DFT results

Sn$_{4}$STe$_{3}$ (#12) | r2SCAN+rVV10 | volume: 29.6 Å³ per atom
Mg$_{5}$ZnO$_{6}$ (#155), +0.5% biaxial strain in the (0001) plane | DFT-PBEsol (remark: without LO-TO splitting) | highest zone-center phonon frequency: 545 cm⁻¹
RbNaCaH4 (I4mm) | OFR2 | mean electron effective mass: 0.96 electron masses
stannite Cu2ZnGeS4 (I-42m), +0.8% uniaxial strain along [001] | DFT-r2SCAN | volume: 18.6 Å³ per atom